Calculated properties

ωB97M-V//ωB97X-D3(BJ) gives the gas-phase dissociative ionization e⁻ + Se(NEt2)(OH) → Se(NEt2) + OH⁺ + 2 e⁻ (remark: not checked against measurements) a thermochemical threshold energy at 0 K of 15.53 eV.
ωB97M-V/SMD//B3LYP-D4 predicts that the aqueous cleavage of the Ti-N bond of Ti(NH2)3-NHTi(NH2)3 (a cluster model of a nitrogen-rich nitride of Ti) by water (3 extra explicit H2O, pure water, hydrolysis reaction) (remark: this method missed its lab check; the metal has fewer neighbors than in many solids, so may react far more easily than its film; the metal may hold too few waters; ωB97M-V's barriers on metals are below measured ones; forms with a further bridge, which can be much lower, were left out) has a log10 of the Eyring rate per bond in s⁻¹ (25 °C, in pure water) of 7.6.